Calculated properties

| formula | symmetry | system | method | remark | E_surf [J/m²] |
|---|---|---|---|---|---|
| Na3GaAs2 | #72 | (010) surface plane | DFT-r2SCAN | - | 0.33 |
| Zn8Ga4TaSb3N16 | #1 | (01-1) surface plane | DFT-r2SCAN | - | 1.38 |
| Pb8Ti15MoO40 | #8 | (110) surface plane | DFT-r2SCAN | - | 0.58 |
| Gd3InO6 | #148 | (0001) surface plane | DFT-r2SCAN | - | 1.33 |
| Ir2Ga | #10 | (001) surface plane | DFT-r2SCAN | - | 1.73 |
| TaWC2 | #194 | (10-10) surface plane | DFT-r2SCAN | - | 2.22 |
| WGaB | Cmcm | (010) surface | DFT-r2SCAN | - | 1.44 |
| Ta2VN5 | Cmcm | (100) surface | DFT-r2SCAN | - | 1.13 |
| BeB2ON2 | #36 | (310) surface plane | DFT-r2SCAN | - | 1.18 |
| ScTiCo2Si2 | #11 | (101) surface plane | DFT-r2SCAN | - | 1.82 |
| Li2Sc6Sb3Te6 | C2/m | (001) surface | DFT-r2SCAN | - | 0.25 |
| ThNi2Ir3 | #191 | (11-22) surface plane, non-spin-polarized | DFT-r2SCAN | - | 2.49 |
| TiAuGa2 | #123 | (111) surface plane | DFT-r2SCAN | - | 1.26 |
| Zr3ON | #148 | (0001) surface plane | DFT-r2SCAN | - | 1.79 |
| CuCrO2 | R-3m | (01-12) surface | r2SCAN+U | - | 1.15 |
| IrTa7Nb7ReO40 | P1 | (100) surface | DFT-r2SCAN | - | 0.74 |
| Si2BP | I-42d | (100) surface | DFT-r2SCAN | - | 1.74 |
| Au2Ti6N5 | #166 | (0001) surface plane | DFT-r2SCAN | - | 0.98 |
| V2CuGa4 | #127 | (001) surface plane | DFT-r2SCAN | - | 1.69 |
| Sr7Sn23Sb2O32 | #1 | (010) surface plane | DFT-r2SCAN | - | 0.34 |
| Hf2V2O9 | #64 | (201) surface plane | DFT-r2SCAN | - | 0.63 |
| B3S3Cl3 | #176 | (10-11) surface plane | r2SCAN+rVV10 | - | 0.09 |
| SnSi9 | #82 | (321) surface plane | DFT-r2SCAN | may be polar | 1.50 |
| Ga2TeSe | #186 | (0001) surface plane | r2SCAN+rVV10 | - | 0.13 |
| KSnCl3 | #33 | (100) surface plane | r2SCAN+rVV10 | - | 0.19 |
| GeNbVTe4 | P21 | (100) surface | r2SCAN+rVV10 | - | 0.17 |
| Na2TaNbTe4 | Pmmn | (010) surface | r2SCAN+rVV10 | may be polar | 0.84 |
| TaCo4Ga3 | Pmmn | (212) surface | DFT-r2SCAN | - | 1.96 |
| Li2Mo3Se4 | #2 | (001) surface plane | DFT-r2SCAN | - | 0.44 |
| Mg15BeO16 | #160 | (10-14) surface plane | DFT-r2SCAN | - | 1.04 |
| TiCuSi | #62 | (112) surface plane | DFT-r2SCAN | - | 1.99 |
| Li2Hf6Os5Cu2Sb6 | #5 | (21-1) surface plane | DFT-r2SCAN | may be polar | 1.56 |